With r2SCAN+rVV10, we obtain for EuYbHg2Bi4 [I4mm, no. 107] an electrons per atom (filled shells, Eu 5d) of 1.9, an electrons per atom (filled shells, Eu 4f) of 6.9, a band centre from the Fermi level (filled shells, Eu 4f) of -0.55 eV, an electrons per atom (filled shells, Yb 5d) of 2.0, an electrons per atom (filled shells, Yb 4f) of 13.8 and a band centre from the Fermi level (filled shells, Yb 4f) of -0.48 eV.
Calculations on K3Gd(BH4)6 [P21/c, no. 14] with r2SCAN yield an electrons per atom (filled shells, B 2p) of 2.8, a band centre from the valence band top (filled shells, B 2p) of -1.06 eV, an electrons per atom (filled shells, H 1s) of 1.0 and a band centre from the valence band top (filled shells, H 1s) of -2.26 eV.
With r2SCAN, we obtain for MgRhPd14 [Amm2, no. 38] an electrons per atom (filled shells, Rh 4d) of 8.3, a band centre from the Fermi level (filled shells, Rh 4d) of -2.37 eV, an electrons per atom (filled shells, Pd 4d) of 9.3 and a band centre from the Fermi level (filled shells, Pd 4d) of -2.61 eV.
With r2SCAN, we obtain for GdY2PtAu2In3 [Amm2, no. 38] an electrons per atom (filled shells, In 5p) of 2.3 and a band centre from the Fermi level (filled shells, In 5p) of -2.66 eV.
Calculations on TiAu4 [Immm, no. 71] with r2SCAN yield an electrons per atom (filled shells, Ti 3d) of 2.9, a band centre from the Fermi level (filled shells, Ti 3d) of -2.12 eV, an electrons per atom (filled shells, Au 5d) of 9.7 and a band centre from the Fermi level (filled shells, Au 5d) of -4.79 eV.
With r2SCAN+rVV10, we obtain for Ba8AgAs5 [I-4] an electrons per atom (filled shells, As 4p) of 4.9 and a band centre from the valence band top (filled shells, As 4p) of -0.72 eV.
Calculations on Tl2Ra2Ca2Cu3O10 [Imm2, no. 44] with r2SCAN+U yield an electrons per atom (filled shells, Tl 6s) of 1.0, a band centre from the Fermi level (filled shells, Tl 6s) of -6.95 eV, an electrons per atom (filled shells, Tl 6p) of 0.7, a band centre from the Fermi level (filled shells, Tl 6p) of -4.52 eV, an electrons per atom (filled shells, Cu 3d) of 9.3 and a band centre from the Fermi level (filled shells, Cu 3d) of -4.12 eV.
Calculations on Ir2PtGe4 [C2/m, no. 12] with r2SCAN yield an electrons per atom (filled shells, Ir 5d) of 8.1, a band centre from the Fermi level (filled shells, Ir 5d) of -3.10 eV, an electrons per atom (filled shells, Pt 5d) of 8.9, a band centre from the Fermi level (filled shells, Pt 5d) of -4.42 eV, an electrons per atom (filled shells, Ge 4s) of 1.5 and a band centre from the Fermi level (filled shells, Ge 4s) of -8.89 eV.
With r2SCAN, we obtain for RbLi2Be2H7 [Pnma, no. 62] an electrons per atom (filled shells, Rb 4p) of 6.0, a band centre from the valence band top (filled shells, Rb 4p) of -9.34 eV, an electrons per atom (filled shells, H 1s) of 1.2 and a band centre from the valence band top (filled shells, H 1s) of -1.84 eV.
Calculations on EuFe2(SeO3)4 [P2/m, no. 10] with r2SCAN+U yield an electrons per atom (filled shells, Se 4p) of 2.0, a band centre from the Fermi level (filled shells, Se 4p) of -6.32 eV, an electrons per atom (filled shells, O 2p) of 4.8 and a band centre from the Fermi level (filled shells, O 2p) of -4.22 eV.
Calculations on V12Ga3Sn [Pmmm, no. 47] with r2SCAN yield an electrons per atom (filled shells, Sn 5s) of 1.3, a band centre from the Fermi level (filled shells, Sn 5s) of -8.71 eV, an electrons per atom (filled shells, Sn 5p) of 3.2 and a band centre from the Fermi level (filled shells, Sn 5p) of -3.51 eV.
With r2SCAN+rVV10, we obtain for C30H28B2N2O4 [P-1, no. 2] an electrons per atom (filled shells, C 2p) of 2.8, a band centre from the valence band top (filled shells, C 2p) of -4.75 eV, an electrons per atom (filled shells, H 1s) of 0.7, a band centre from the valence band top (filled shells, H 1s) of -5.69 eV, an electrons per atom (filled shells, B 2p) of 1.4 and a band centre from the valence band top (filled shells, B 2p) of -5.53 eV.
With r2SCAN+rVV10, we obtain for Rb2SnS3 [C2/m, no. 12] an electrons per atom (filled shells, Rb 4p) of 6.0, a band centre from the valence band top (filled shells, Rb 4p) of -9.73 eV, an electrons per atom (filled shells, Sn 5s) of 1.1, a band centre from the valence band top (filled shells, Sn 5s) of -7.72 eV, an electrons per atom (filled shells, Sn 5p) of 2.0 and an electrons per atom (filled shells, S 3p) of 4.9.
Calculations on V12PtSn3 [Pmmm] with r2SCAN yield an electrons per atom (filled shells, Sn 5p) of 3.3 and a band centre from the Fermi level (filled shells, Sn 5p) of -3.50 eV.
With r2SCAN+rVV10, we obtain for BiSb (bismuth antimonide) [Imm2, no. 44] an electrons per atom (filled shells, Bi 6s) of 1.9, a band centre from the Fermi level (filled shells, Bi 6s) of -11.08 eV, an electrons per atom (filled shells, Bi 6p) of 2.9, a band centre from the Fermi level (filled shells, Bi 6p) of -3.22 eV, an electrons per atom (filled shells, Sb 5s) of 1.8 and a band centre from the Fermi level (filled shells, Sb 5s) of -9.12 eV.
With r2SCAN+U, we obtain for Na2CuV2O4F6·2H2O [P21/c, no. 14] an electrons per atom (filled shells, Cu 3d) of 9.1, a band centre from the valence band top (filled shells, Cu 3d) of -2.86 eV, an electrons per atom (filled shells, V 3d) of 2.8, a band centre from the valence band top (filled shells, V 3d) of -3.37 eV, an electrons per atom (filled shells, O 2p) of 4.8 and a band centre from the valence band top (filled shells, O 2p) of -2.75 eV.